- monoclinic indium disilicate (In₂Si₂O₇) (C2/m): DFT (LDA) shortest distance between two atoms 1.612 Å
- titania(B) (C2/m): DFT-PBEsol shortest distance between two atoms 1.765 Å
- monoclinic ZnSiPAs (Cc): DFT-r2SCAN shortest distance between two atoms 2.260 Å
- monoclinic hafnium titanate (HfTiO₄) (P2/c): DFT-PBE shortest distance between two atoms 1.932 Å
- monoclinic Zr₂HfN₃ (P2₁/m): DFT-PBE shortest distance between two atoms 2.245 Å
- monoclinic Al₄Ni₃ (C2/m): DFT-PBE shortest distance between two atoms 2.406 Å
- monoclinic SrSiN₂ (P2₁/c): DFT-PBEsol shortest distance between two atoms 1.716 Å
- monoclinic Al₃PAsSb (Cm): DFT-PBEsol shortest distance between two atoms 2.374 Å